At the GGA-PBEsol level, the (10$\bar{1}$0) facet of FeB$_2$ (P6$_3$/mmc) (7.2 Å thick) shows a WF of 4.68 eV. At the r²SCAN level, the (001) facet of Au$_3$CuIn (P2$_1$/c) (16.6 Å thick) shows a WF of 4.57 eV. At the r²SCAN level, Sr$_2$ScBiO$_6$ (P2$_1$/c) shows a cell volume per atom of 13.8 A^3/atom. According to HSE, the (001) facet of VNbO$_4$ (I4$_1$/a) (12.6 Å thick) (remark: doubtful: it includes the strain energy of another functional's geometry) has a surface energy γ of 0.29 J/m2.